formula	space group	functional	volume [Å³/atom]
Na2MgCd	P63/mmc	PET-MAD-S 1.6 (machine-learned potential)	27.7